Calculated properties

crystal; symmetry; method; energy of mixing from FrPdH2 and FrPtH2 in the Cmcm structure [meV/atom]
Fr2PdPtH4; Amm2; r2SCAN-L; -24.72